Calculated properties

Formula & Case & Method & Remark & Result \\
\hline
wurtzite-type GaN with scandium on 25% of the cation sites, filling adjoining basal planes sequentially & mechanically free, Ga$_{36}$Sc$_{12}$N$_{48}$ cell, homogeneous polarity inversion along the layered hexagonal pathway & r2SCAN+rVV10 & not checked against measurements & polarization switching barrier 311.5 meV per formula unit; E$_{reversed}$ − E$_{initial}$ (dopants fixed in place) 0.0 meV per formula unit \\
amorphous In-Ga-Zn-O (In:Ga:Zn = 3:1:2) & Ga atom (bonded to 6 O at 1.97 to 2.04 Å), pristine structure from quench run 3 & r2SCAN with semicore states & such values missed their lab check; a learned potential made the glass & ⁷¹Ga C_Q -7.4 MHz \\
oxidation of Si(OH)$_3$-SiH$_3$ (a cluster analogue of silicon) at its Si-Si linkage by H$_2$O$_2$ plus HCl in aqueous media & extra explicit H2O: 3, etchant: 1 M and preassociated, oxidation: multistep & ωB97M-V/SMD//B3LYP-D4 & this method missed its lab check & Gibbs free energy of association of the separated reactants into the reactant complex at 25 °C 8.3 kJ/mol; G$_{rel}$ of the 1st TS (forming Si–O bond, 25 °C, zero at separated reactants) 58.1 kJ/mol; Gibbs free energy at 25 °C of adduct intermediate Int1 referenced to the infinitely separated reactants 51.0 kJ/mol; ΔG‡(TS2, H transfer) measured from the separated reactants at 25 °C 52.6 kJ/mol; relative free energy at 25 °C of the adduct formed as the second intermediate, with the sum of the isolated reactants set to zero 52.1 kJ/mol; Gibbs energy of the third transition state relative to the separated reactants (Si-O forms, Si-Si breaks, O-O breaks and H transfer, 25 °C) 90.4 kJ/mol \\
bare RuAl(110) & C atom (bonded to 3 H and Si; one of 3 alike) of intact adsorbed SiMe3Cl, coverage 1.00 per nm² & r2SCAN ΔSCF on r2SCAN+rVV10 geometries & not checked against measurements; at best metastable, as a reacted form is lower; the hole is probably overscreened in this small cell; a charge-transfer final state, so the main line may lie higher & BE(C 1s) + Φ(adsorbate-free surface) − BE(C 1s, C bonded to 3 H and Si in SiMe3Cl gas) 0.02 eV; final-state (screening) part of the C 1s shift (relative to C bonded to 3 H and Si in gaseous SiMe3Cl, after adding the adsorbate-free surface's work function) -1.11 eV \\
SiH$_3$I* → SiH$_2$I* + H* on the Si-terminated NiSi$_2$(111) surface & - & optB88-vdW//rev-vdW-DF2 & not checked against measurements & ΔE$_{rxn}$ (species adsorbed separately) -0.79 eV \\
a-InGaZnO$_4$ at a low density of 5.53 g/cm³ & Zn atom (neighbours O at 1.92, 2.08, 2.11, 2.12 and 2.17 Å; nearest metal Ga at 2.90 Å; 2.27 Å from the defect) at interstitial H (charge +1; as a hydroxyl; nearest metals Zn at 2.3 Å, Zn at 2.4 Å, In at 2.5 Å, Ga at 2.7 Å and Ga at 3.4 Å) & HSE06 on r2SCAN geometries & such values missed their lab check; a learned potential made the glass & ⁶⁷Zn quadrupolar coupling constant C_Q -14.8 MHz; quadrupolar asymmetry 0.79 \\
asymmetric 30.0° tilt grain boundary about [0001], (1 -2 1 0)/(1 -1 0 0) in hcp Ru & - & PBEsol & not checked against measurements & interfacial energy of the grain boundary 2.17 J/m² \\
amorphous HfO$_2$ on an amorphous InGaZnO$_4$ substrate & mean line of the regular In atoms inside the amorphous InGaZnO4 in a stack & PBEsol ΔSCF on HSE06 geometries & one small model of the interface & solid-minus-gas difference in indium 3d binding energy, taken from the top of the valence band of amorphous InGaZnO$_4$ for the solid and from the vacuum level for InCl$_3$ gas -10.25 eV \\